DFT results

RPBE//rev-vdW-DF2 run on H adatom on F-precovered (5.1 per nm²), Si-terminated PtSi(011) (axes b < a < c), surface cell area 1.58 nm² (remark: the same calculation in rev-vdW-DF2 missed its lab check on clean surfaces) finished: formation energy (against H2(g)) = 0.22 eV, change in adsorption energy from the clean surface (positive if weaker) = 0.81 eV
RPBE//rev-vdW-DF2 run on CH₂OH* → CH₂* + OH* on Co/Si-terminated CoSi₂(110) (remark: not checked against measurements) finished: reaction energy (each species adsorbed separately) = -1.41 eV